Within revPBE, tetragonal HgBa$_2$Ca$_2$Pd$_3$O$_8$ (P4/mmm) is found to have a density of states within about 0.4 eV of the Fermi level of 0.226 states/eV per atom.

Within BLYP, cubic LiZn$_{13}$ (Fm$\bar{3}$c) is found to have a density of states within about 0.4 eV of the Fermi level of 0.146 states/eV per atom.

Within GFN1-xTB (tight binding), hexagonal ScB$_5$P$_6$ (P$\bar{6}$2m) (same cell size and shape as AlB$_5$P$_6$) is found to have a density of states within about 0.4 eV of the Fermi level of 0.496 states/eV per atom.

Within PBEsol, monoclinic TiTaC$_2$ (P2/m) (ε = +1.5% along [001], all other strain components zero) is found to have a density of states within about 0.4 eV of the Fermi level of 0.288 states/eV per atom, an energy relative to the unstrained cell of 4.006 meV/atom and a uniaxial stress, positive in tension of 8.305 GPa.

Within vdW-DF-C09, cubic Ti$_3$NiSi$_8$ (Pm$\bar{3}$m) (same cell size and shape as Co$_3$NiSi$_8$) is found to have a density of states within about 0.4 eV of the Fermi level of 0.568 states/eV per atom.

Within PBE, ZrTi3Si8 (C222) is found to have a density of states within about 0.4 eV of the Fermi level of 0.342 states/eV per atom.

trigonal Pt$_3$NbS$_4$Se$_4$ (P3m1) was studied in LDA (VWN), where its density of states within about 0.4 eV of the Fermi level equals 0.593 states/eV per atom.

Within PBE, Ti3VO8 (P-4m2) (remark: doubtful) is found to have a density of states within about 0.4 eV of the Fermi level of 0.236 states/eV per atom and a spin polarisation near the Fermi level of 92.47 %.

Within PBE, Ni4B3 (C2/c) (+3% biaxial strain in the (100) plane) is found to have a density of states within about 0.4 eV of the Fermi level of 0.445 states/eV per atom, an energy relative to the unstrained cell of 14.27 meV/atom and a mean in-plane stress, positive in tension of 8.618 GPa.

CeYCo6B4 (P6/mmm) (+3% biaxial strain in the (0001) plane, other dimensions held) was studied in PBEsol, where its density of states within about 0.4 eV of the Fermi level equals 0.692 states/eV per atom and its mean in-plane stress, positive in tension equals 13.61 GPa.

trigonal Hf$_3$Nb$_3$Al$_2$C$_4$ (P3m1) was studied in PBE, where its density of states within about 0.4 eV of the Fermi level equals 0.330 states/eV per atom.

orthorhombic RuCo$_2$NiSi$_8$ (Cmmm) (pressure: 5 GPa) was studied in PBEsol, where its density of states within about 0.4 eV of the Fermi level equals 0.313 states/eV per atom.

Within PBEsol, Sr3Ir2O7 (C2/m) (remark: doubtful) is found to have a density of states within about 0.4 eV of the Fermi level of 0.530 states/eV per atom.

A freestanding sheet of LiF$_2$ (same cell size and shape as AgF$_2$) was studied in PBE+U, where its density of states within about 0.4 eV of the Fermi level equals 0.216 states/eV per atom.

W2MoS6O3 (Cmmm) was studied in PBEsol, where its density of states within about 0.4 eV of the Fermi level equals 0.306 states/eV per atom.

monoclinic Hf$_3$CN$_2$ (C2/m) (-3% biaxial strain parallel to (001), zero out-of-plane strain) was studied in PBEsol, where its density of states within about 0.4 eV of the Fermi level equals 0.235 states/eV per atom, its energy relative to the unstrained cell equals 51.89 meV/atom and its mean in-plane stress, positive in tension equals -25.71 GPa.

TaWMo2Si8 (I-4m2) was studied in r2SCAN (remark: doubtful: the average over energy may be far from the value at the Fermi level itself, and can even change the other way), where its density of states within about 0.4 eV of the Fermi level equals 0.226 states/eV per atom.

HfTaSi (Pnma) was studied in r2SCAN, where its density of states within about 0.4 eV of the Fermi level equals 0.459 states/eV per atom.

Within LDA, Ni8Ge3Si (Pmm2) (-1.5% uniaxial strain along [010]) is found to have a density of states within about 0.4 eV of the Fermi level of 0.557 states/eV per atom.

Within PBEsol, HfNbTi2O8 (P422) (-1.6% biaxial strain in the (100) plane) (remark: doubtful: the cells may differ in a second way, such as a distortion that only some of them made, so their differences needn't come from the stated change) is found to have a density of states within about 0.4 eV of the Fermi level of 0.294 states/eV per atom, a spin polarisation near the Fermi level of 66.65 %, an energy relative to the unstrained cell of 6.343 meV/atom and a mean in-plane stress, positive in tension of -7.373 GPa.

Within PBEsol, Ru4Rh2CoIrAl8 (Cmmm) is found to have a density of states within about 0.4 eV of the Fermi level of 0.445 states/eV per atom.

trigonal Au$_5$Ag$_6$In$_3$ (P3m1) (-1.5% biaxial strain parallel to (0001)) was studied in PBEsol, where its density of states within about 0.4 eV of the Fermi level equals 0.266 states/eV per atom and its mean in-plane stress, positive in tension equals -2.402 GPa.

Within PBEsol, monoclinic Ti$_2$Nb$_3$MoN$_6$ (Cm) is found to have a density of states within about 0.4 eV of the Fermi level of 0.436 states/eV per atom.

hexagonal TaTiN$_2$ (P$\bar{6}$) was studied in LDA, where its density of states within about 0.4 eV of the Fermi level equals 0.357 states/eV per atom.